Task: estimate the LAK on r2SCAN geometries result for a Zn atom (with a share of the trapped electrons; neighbours O at 1.93, 2.00 and 2.05 Å; nearest metal Zn at 2.43 Å; 4.16 Å from the defect) at interstitial H (charge -1; as a hydroxyl; nearest metals Zn at 2.4 Å, Zn at 2.4 Å, Zn at 2.5 Å, Zn at 2.6 Å and Zn at 2.6 Å) in amorphous In-Zn oxide (In:Zn = 1:5) (remark: such values missed their lab check; a learned potential made the glass; it may ionize in a larger cell; metals trap two of the electrons, and in HSE06 such forms are almost never as stable as charge +1; includes a lasting rearrangement of the glass).
Answer: electric quadrupole interaction constant C_Q(⁶⁷Zn) -17.4 MHz and electric-field-gradient (EFG) asymmetry η 0.68

Q: What does r2SCAN meta-GGA give for the N–N complex (N$_\text{Ge}$–N$_\text{Ge}$) in diamond-cubic Ge (lowest-energy structure taken separately for each charge)?
A: The lowest principal value of the force dipole tensor at defect charge q = 0 (positive when it dilates the crystal) is -26.4 eV, the second-largest principal component of the elastic dipole tensor for charge state 0 (positive if the defect expands the lattice) is -26.4 eV and the elastic dipole tensor, max. principal value (q = 0, > 0 for expansion) is 2.1 eV.

Task: estimate the ωB97M-V//ωB97X-D3(BJ) result for the gas-phase dissociative ionization e⁻ + Ta(NMe2)2 → Ta(NMe2) + NMe2⁺ (rearranged) + 2 e⁻ (remark: not checked against measurements).
Answer: thermochemical threshold E$_{th}$(0 K) 9.63 eV

Task: estimate the r2SCAN meta-GGA result for an In atom (bonded to 5 O; 2.69 Å from the defect) at interstitial H (charge +1; as a hydroxyl; nearest metals Zn at 2.6 Å, In at 2.7 Å, In at 3.0 Å, In at 3.0 Å and In at 3.0 Å) in amorphous In-Ga-Zn oxide (In:Ga:Zn = 2:1:1) (remark: not checked against measurements; a learned potential made the glass; includes a lasting rearrangement of the glass; without the cell's charged background, about 0.2 eV higher per unit of positive charge; with the core hole its sign may differ).
Answer: initial-state ΔBE(In 1s) vs. the In mean in the defect-free film 0.03 eV and initial-state contribution to the In 1s binding energy shift, referenced to the same atom with no defect present -0.31 eV

Task: estimate the harmonic transition-state theory on rev-vdW-DF2 result for dissociation of adsorbed HI into H* and I* on Mo(321) at an I precoverage of 6.3 nm⁻² (1.11 nm² surface supercell) (remark: this method missed its lab check on clean surfaces' barriers; an adsorbed state may be short-lived).
Answer: log10 of the forward rate constant in s⁻¹ at 200 °C 12.7, log10 of the forward rate constant in s⁻¹ at 300 °C 12.8 and log10 of the forward rate constant in s⁻¹ at 400 °C 12.8

Task: estimate the CCSD(T)//ωB97X-D3(BJ) result for the ionizing electron–ZnCl(NC$_{4}$H$_{8}$) collision in the gas phase that yields the ZnCl cation, a neutral NC$_{4}$H$_{8}$ fragment and 2 free electrons (ligand: pyrrolidino) (remark: not checked against measurements).
Answer: thermochemical threshold E$_{th}$(0 K) 11.95 eV

Task: estimate the r2SCAN+rVV10 result for Fe_5/α-cristobalite SiO$_{2}$(101) with 4.9 single Si–OH groups per nm² (most stable structure that is 3D or stands on the surface).
Answer: closest Fe···Fe contact within the cluster 2.32 Å, distance to the nearest surface O atom 2.09 Å, net atomic charge summed over the cluster, Bader method 0.21 e, net spin magnetization of the cluster by Hirshfeld partitioning 15.9 μ_B and adhesion energy relative to the free cluster frozen in its supported geometry (positive = bound) 1.51 eV

Q: What does HSE06 hybrid DFT give for the Li–Si complex (Li$_\text{Al}$–Si$_\text{Al}$) in wurtzite AlN (lowest-energy structure taken separately for each charge) (remark: not checked against measurements)?
A: The change in defect formation energy at -1.5% volumetric strain under hydrostatic deformation, charge state 0 is -14 meV, the change in defect formation energy at +1.5% volumetric strain under hydrostatic deformation, charge state 0 is 4 meV, the formation enthalpy change of the defect in charge state 0 with -2% equibiaxial strain in the (001) plane is 66 meV, the formation enthalpy change of the defect in charge state 0 with +2% equibiaxial strain in the (001) plane is -111 meV, the strain-induced shift in formation energy for the lowest-energy defect orientation, uniaxial stress along [100], -1% strain, q = 0 is 8 meV and the strain-induced shift in formation energy for the lowest-energy defect orientation, uniaxial stress along [100], +1% strain, q = 0 is -29 meV.

Task: estimate the r2SCAN ΔSCF result for a Ga atom (with a share of the trapped electrons; neighbours O at 1.87, 1.94 and 1.95 Å; nearest metal Ga at 2.46 Å; 1.35 Å from the defect) at an O vacancy (charge 0; the missing O was bonded to 3 Ga; nearest metals Ga at 1.4 Å, Ga at 1.7 Å, Ga at 2.0 Å, Ga at 3.3 Å and Ga at 3.7 Å) in amorphous multicomponent oxide with In, Ga and Zn cations in a mole ratio of 1:4:1 (remark: not checked against measurements; a learned potential made the glass; includes a lasting rearrangement of the glass).
Answer: XPS chemical shift ΔE$_{b}$ of the Ga 2p level relative to its mean in the defect-free film -0.10 eV

Q: What does r2SCAN meta-GGA give for (100) cleavage through a layer of substitutional Pd on Cu sites in cubic Cu (space group Fm$\bar{3}$m) (3.92 Pd atoms/nm² (1 per 4 primitive surface cells), charge-neutral supercell, cleaved between atomic layers 1.79 Å apart) (remark: not checked against measurements)?
A: The energy per unit cross-sectional area to cleave into two relaxed surfaces is 3.42 J m-2.

Q: What does r2SCAN+rVV10 give for the reaction Hf-O + H2S → Hf-SH + H-O of one molecule with one Hf-O bond in non-crystalline HfO$_{2}$ (bond selected as typical, Hf–O distance 2.01 Å, first shell of 5 O for the attacked Hf and 3 Hf for the leaving O, Hf–O–Hf angles involving the bond 104°, 137°) (remark: a learned potential made the glass; other bonds change too)?
A: The change in zero-point energy on forming the prereaction complex from the gas-phase molecule and the empty glass is 0.19 eV.

Q: What does r2SCAN+rVV10 on rescaled rev-vdW-DF2 geometries give for one Ge atom filling a single Co vacancy 1.9 Å beneath the Co/Si-terminated (110) facet of CoSi$_{2}$ (remark: the same calculation in rev-vdW-DF2 missed its lab check on pure metals; metastable, as a structure with a displaced host atom lies lower)?
A: The substitution energy of Ge for Co relative to solid Ge and ferromagnetic bulk Co is 2.21 eV and the ΔE$_{seg}$ (this site minus the equivalent site at 3.8 Å depth) is -0.16 eV.

Task: estimate the r2SCAN meta-GGA result for a Si-for-Sn substitution (Si$_\text{Sn}$) in tetragonal rutile SnO$_{2}$ (total magnetic moment 1 μB for q = +1 and 0 μB for q = 0) (remark: one charge would lose its carrier to a band; such energies were too low in their lab check).
Answer: E$_{em}$ for electron capture at q = +1 (vertical, if radiative) 1.50 eV and optical ionization energy (vertical) for hole detrapping from charge +1 0.28 eV

Task: estimate the PBEsol on HSE06 geometries result for an O vacancy (charge +2; 5.3 Å into the amorphous HfO2 from the interface; nearest its centre are O at 0.4 Å, Hf at 2.1 Å and Hf at 2.1 Å) in a stack of HfO$_{2}$ layer on the (001) surface of silicon (remark: atoms' shifts narrowly missed their lab check; one small model of the interface; includes a wider rearrangement of the stack; atoms move off their sites; the defect has rebonded away from its first site).
Answer: change in O 1s binding energy on introducing the defect (initial-state model, single atom, lower in value of 2 kinds of site 3.5 Å from the defect centre) 0.38 eV, defect-induced ΔE$_{B}$(O 1s) (initial state, one atom 3.5 Å from the defect center, higher of 2 distinct values there) 0.61 eV, Hf 4f ΔBE due to the defect (initial state, single atom, r = 3.6 Å from the defect centre) 0.70 eV and O 1s ΔBE due to the defect (initial state, single atom, r = 3.6 Å from the defect centre) 0.53 eV

Task: estimate the r2SCAN with HSE06 band edges result for an interstitial W atom (W$_\text{i}$) in monoclinic Al$_{7}$BN$_{8}$ (space group Cm) (ordered alloy) (remark: a lower state may be missing; spin-orbit coupling matters here, and is left out; less sure for a partly filled d or f shell; the host's gap may be too narrow).
Answer: trap level E$_{t}$ − E$_{v}$ (2+/+) 1.79 eV, trap depth E$_{c}$ − E$_{t}$ (2+/+) 3.29 eV, trap level E$_{t}$ − E$_{v}$ (+/0) 2.39 eV, trap depth E$_{c}$ − E$_{t}$ (+/0) 2.69 eV, trap level E$_{t}$ − E$_{v}$ (0/-) 4.50 eV and trap depth E$_{c}$ − E$_{t}$ (0/-) 0.58 eV

Q: What does rev-vdW-DF2 on r2SCAN+rVV10 geometries give for the reaction P=O + H2 → P(H)-OH of one molecule with one P=O bond in Si$_{28}$B$_{6}$P$_{4}$O$_{75}$ glass (a borophosphosilicate with Si, B and P in the atomic proportions 14:3:2) (at one 1.46 Å bond picked for a low transition state, with the attacked P bonded to O at 1.46, O at 1.55, O at 1.57 and O at 1.57 Å, and the double bond's O to 1 P) (remark: the same calculation in r2SCAN+rVV10 missed its lab check on reaction energies; the glass is a bond-switching model)?
A: The energy of reaction from the separated gas molecule and glass, negative when energetically favored is 0.96 eV.

Q: What does PBEsol at r2SCAN's lattice give for the vacancy–H complex (V$_\text{O}$–H$_\text{i}$) in rutile GeO$_{2}$ (charge state +1, C_2v symmetry) (remark: the H fills the vacancy)?
A: The interatomic distance d_H–Ge from the defect H, averaged over 2 adjacent Ge atoms is 1.857 Å.

Q: What does r2SCAN molecular dynamics give for the recoil ejection of H from the surface of H/W(110) at a coverage of 14.2 atoms/nm² (PKA: outermost H with 3 H–W bonds to the surface, direction: outward normal, cell: 0.85 nm², temperature: 0 K) (remark: this method missed its lab check on differences between elements' cohesive energies)?
A: The E$_{th}$ for recoil ejection is 3.21 eV and the threshold recoil energy divided by the unrelaxed removal energy is 1.02.

Task: estimate the r2SCAN+rVV10 result for 6-layer WSe$_{2}$ in AbA CaC BcB CaC AbA BcB stacking (stacking listed bottom to top, anions in uppercase) (remark: not checked against measurements).
Answer: E$_{b}$ per interface 21.92 meV/Å^2

Q: What does optB88-vdW//rev-vdW-DF2 give for NH$_{3}$(a) → NH$_{2}$(a) + H(a) on Ir(111) precovered with 1.9 hexafluoroacetylacetonato ligands/nm² (1.61 nm² cell, hfac: hexafluoroacetylacetonate) (remark: the same calculation in rev-vdW-DF2 missed its lab check on clean surfaces' barriers; any barrier to entering the layer is left out)?
A: The transition-state energy relative to the gas-phase reactant is 0.09 eV.

Q: What does DFT (PBEsol) give for Zr-site co-substituted BaZrO$_{3}$ perovskite (1 Mg + 1 W, 8-f.u. cell) (most stable configuration found, fully relaxed (zero stress), space group C2/m, a ≤ b ≤ c in pseudocubic setting, single domain, clamped, 0 K) (remark: the same calculation in r2SCAN+rVV10 missed its lab check)?
A: The min. principal dielectric constant (static) is 50.8, the intermediate principal static dielectric constant is 119 and the largest eigenvalue of the static dielectric tensor is 141.

Q: What does G0W0@ωB97X-D3(BJ)//ωB97X-D3(BJ) give for gaseous AlCl2(SMe) (name: dichloro(methanethiolato)aluminium) (remark: not checked against measurements)?
A: The BE of occupied level 2 (levels counted from the highest, degeneracies grouped) is 11.1 eV, the BE of occupied level 3 (levels counted from the highest, degeneracies grouped) is 12.0 eV, the BE of occupied level 4 (levels counted from the highest, degeneracies grouped) is 12.3 eV, the BE of occupied level 5 (levels counted from the highest, degeneracies grouped) is 12.7 eV, the BE of occupied level 6 (levels counted from the highest, degeneracies grouped) is 13.3 eV and the BE of occupied level 7 (levels counted from the highest, degeneracies grouped) is 13.8 eV.

Q: What does r2SCAN meta-GGA give for an isolated 0.36 nm thick (101) slab of tetragonal Al$_{3}$Ru$_{2}$ (space group I4/mmm) (6-layer slab, Al-terminated on both sides, outermost Al–Al interlayer spacing 0.58 Å before relaxation, transport along [010] at 300 K) (remark: not checked against measurements; partly reconstructed from the ideal cut)?
A: The G$_{ball}$/W is 2.91 G₀/nm, the specific ballistic conductance G$_{b}$/A is 0.625 ×10¹⁵ S/m², the ballistic G/A as a fraction of the bulk value is 1.28 and the electrical conductivity normalized to the bulk value for the same constant relaxation time is 0.852.

Task: estimate the HSE06 hybrid DFT result for a Ga-for-Hf substitution (Ga$_\text{Hf}$) in ZrHfO$_{4}$ (space group P$\bar{1}$) (ordered alloy) (remark: the host's gap may be too narrow; not checked against measurements).
Answer: trap level E$_{t}$ − E$_{v}$ (+/-) 1.15 eV and trap depth E$_{c}$ − E$_{t}$ (+/-) 4.30 eV